First-principles data

Formula; Case; Theory; Remark; Bond dissociation energy D_0 [eV]
gas-phase dissociation BMeF2 → BF2 + CH3; -; r²SCAN-D4//ωB97X-D3(BJ); not checked against measurements; 4.35
the gas-phase dissociation SnF(OH)3 → SnF(OH)2 + OH; -; B2GP-PLYP-D3(BJ)//ωB97X-D3(BJ); not checked against measurements; 3.68
gas-phase dissociation BH3(py) → BH2(py) + H; py: pyridine; ωB97M-V//ωB97X-D3(BJ); not checked against measurements; 2.98
the gas-phase dissociation Ru(CO)4(PH3) → Ru(CO)3(PH3) + CO; -; r²SCAN-D4//ωB97X-D3(BJ); not checked against measurements; 1.54
SiFI + H channel of gas-phase SiHFI dissociation; -; ωB97M-V//ωB97X-D3(BJ); not checked against measurements; 1.80
PtCl₂ + Cl channel of gas-phase PtCl₃ dissociation; -; B2GP-PLYP-D3(BJ)//ωB97X-D3(BJ); not checked against measurements; 1.91
LuO + F channel of gas-phase LuOF dissociation; -; CCSD(T)//ωB97X-D3(BJ); not checked against measurements; 5.68
gas-phase dissociation Me-amd → CH3NCCH3 + NMe; parent molecule: the neutral radical of the N,N'-dimethylacetamidinato ligand; r²SCAN-D4//ωB97X-D3(BJ); not checked against measurements; 3.33